According to DFT (r2SCAN), Sb substituting for Si in CdSiN2 (I-42d) (1 in 8) has a substitution energy E_sub of 5.8 eV. At the HISS level, the (100) surface of In3BiTe4 (I4/mmm) (12.5 Å film) shows a vacuum work function of 4.5 eV. According to SevenNet-l3i5 (machine-learned potential), BaMgCu2(11-20) surface (R-3m, No. 166) (slab thickness = 9.0 Å) has a surface energy γ of 0.5 J m-2. At the HSE12s level, a (100)-oriented film of Zn2Ge3O8 (thickness ≈ 10 Å, indices referred to the ordered cell, Mg substituted for the outermost Zn) shows a VBM depth below vacuum of 6.9 eV. At the HISS+SOC level, CsO3Br(11-20) surface (R3m, No. 160) (slab thickness = 9.7 Å) (remark: doubtful: it includes the strain energy of another functional's geometry) shows a surface energy γ of 0.1 J m-2. At the DFT (PBEsol) level, TiCu3O4 (Cm, No. 8) shows a formation energy from the elements of -1.4 eV atom⁻¹. At the PET-OMat-S (machine-learned potential) level, CoPt2Rh12 (I4/m, No. 87) shows a second-order elastic constant C44 of 160.8 GPa, a highest Γ-point phonon frequency of the simulation cell of 221.3 1/cm, an energy relative to the composition-weighted average of PtRh4 and CoRh4 in their I4/m forms of -0.183 meV/atom, a Poisson's ratio from the Hill-averaged bulk and shear moduli of 0.264, a speed of sound (longitudinal, polycrystalline) of 5.559 km s⁻¹ and a transverse sound velocity vt of the polycrystalline aggregate of 3.151 km s⁻¹. At the DFT (PBEsol) level, NdScGe (I4/mmm, No. 139) (remark: doubtful: the average over energy may be far from the value at the Fermi level itself, and can even change the other way) shows a near-Fermi-level density of states (DOS, window half-width ≈ 0.2 eV) of 2.400 states/eV per atom. According to DFT-LDA, Pu2Ni2Sn(100) surface (P4/mbm, No. 127) (slab thickness = 3.5 Å) (remark: not the ground state) has a near-Fermi-level density of states (DOS, window half-width ≈ 0.2 eV) of 4.587 states/eV per atom, a degree of spin polarisation around EF of 89.47 % and a largest atomic spin magnetic moment of 4.797 μB. According to DFT (r2SCAN), SnTe5 (P2/m, No. 10) has a mean atomic volume of 33 Å^3/atom. At the hybrid DFT (HSE06) level, Rh substituting for In in In2Si2O7 (C2/m) (1 in 8) shows a calculated largest gap near EF of 3.874 eV and a calculated energy gap between occupied and unoccupied states of 3.874 eV. According to rMS-RPBEl, a neutral platinum-site vacancy (site 2 of 6) in W3Pt11 (Pm, No. 6) (Pt-rich limit, 28-atom supercell) (remark: doubtful: it includes the strain energy of another functional's geometry) has an E_form of 2.1 eV. According to hybrid DFT (HSE06), CaCoTeO5 (C2/c, No. 15) has a largest atomic spin magnetic moment of 2.584 μB. According to DFT (r2SCAN), a tellurium substitutional on bromine in a sheet of ScBr3 (1 in every 24 substituted) has a calculated largest gap near EF of 1.381 eV and a calculated energy gap between occupied and unoccupied states of 1.143 eV. At the DFT (PBEsol) level, BeCuAgCl4 (I-4) shows a speed of sound (longitudinal, polycrystalline) of 3.186 km s⁻¹, a transverse sound velocity vt of the polycrystalline aggregate of 1.424 km s⁻¹ and a Debye characteristic temperature from elastic data of 170.7 K. According to DFT (r2SCAN), a neutral oxygen self-interstitial in Zr2TiGeO8 (Imm2, No. 44) (36-atom supercell) has a calculated largest gap near EF of 3.103 eV and a calculated energy gap between occupied and unoccupied states of 3.103 eV. At the DFT (r2SCAN) level, Au3InSb2(110) surface (I4/mmm, No. 139) (slab thickness = 8.4 Å) shows a vacuum work function of 4.4 eV. At the DFT (PBEsol) level, a neutral Sb-on-Nb antisite (site 2 of 5) in TaNb12Sb3 (Pmmm) (32-atom cell, from the pure elements) shows an E_form of 1.8 eV. At the rVV10 level, neutral interstitial helium in Pb2Bi2S3Po2 (P-3m1, No. 164) (supercell size: 36 atoms, reference: pure elements) shows an E_form of 0.5 eV. According to WC, a neutral fluorine-site vacancy in AgVF6 (R-3, No. 148) (32-atom supercell) has a total spin moment per cell of 1 μB and a largest atomic spin magnetic moment of 0.732 μB. According to OFR2, a (100) film of SrZn2Al2 (about 8 Å thick (on the ordered crystal's own axes), with Ga for the outermost Al) has a vacuum work function of 3.6 eV. At the DFT (r2SCAN) level, a calcium substitutional on copper in Cu2Al3 (P-3m1, No. 164) (1 in every 12 substituted) shows an average bond length at the dopant site (11 nearest neighbors) of 3.166 Å and a change in average atomic volume of 5.285 %. At the DFT (PBEsol) level, YLu2Au5 (Amm2, No. 38) shows a calculated electronic band gap of 0.0 eV. According to DFT (PBEsol), a neutral Zr-on-Ba antisite (site 2 of 2) in Ba3ZrTi2O9 (P-3m1) (30-atom cell, from the pure elements) (remark: doubtful: the cell's symmetry or starting geometry may have kept it from a lower structure) has an E_form of 4.2 eV.